Simulation summary

Si(110) with H termination away from the reaction site, reaction Ge2H6(g) → GeH3* + GeH3* (dissociative adsorption) at two bonded surface atoms (bare Si and bare Si), surface supercell of 1.25 nm² by HSE06-D3(BJ)//r2SCAN+rVV10 with a ωB97M-V cluster correction (remark: r2SCAN+rVV10 missed its lab check on barriers) => activation energy with respect to the adsorbed reactant 0.62 eV, transition state energy with respect to the isolated reactants 0.03 eV, overall activation energy, largest rise from any state to a later one 0.62 eV
4H-carborundum, Ti substituting for Si paired with the C vacancy, 4H polytype, charge -1, spin 1/2, on the hexagonal site of C and the quasi-cubic site of Si, about Cs symmetry, nucleus: Si with 4 C at 1.85 to 1.89 Å, 3.12 Å from the atom with the most spin, mean of 2 alike by DD-PBE0 on HSE06 geometries => Voronoi spin population of the atom 0.009 electrons